We ran HSE06 on r2SCAN geometries on a Zn atom (bonded to 4 O; 3.77 Å from the defect) at an O vacancy (charge +2; the missing O was bonded to 1 Ga and 2 Zn; nearest metals Zn at 2.4 Å, Zn at 2.5 Å, Ga at 3.0 Å, Zn at 3.1 Å and Ga at 3.3 Å) in amorphous In-Ga-Zn oxide (In:Ga:Zn = 1:1:2) (remark: such values missed their lab check; a learned potential made the glass) and found that its QCC C_Q for Zn-67 is -25.0 MHz. We ran HSE06 on r2SCAN geometries on a Zn atom (bonded to 4 O; 3.98 Å from the defect) at interstitial H (charge -1; as a hydroxyl; nearest metals Ga at 2.4 Å, Ga at 2.5 Å, Ga at 2.6 Å, Ga at 2.8 Å and Zn at 3.0 Å) in amorphous gallium zinc oxide with an atomic Ga:Zn ratio of 2:1 (remark: such values missed their lab check; a learned potential made the glass; metals trap two of the electrons; includes a lasting rearrangement of the glass) and found that its QCC C_Q for Zn-67 is -27.0 MHz.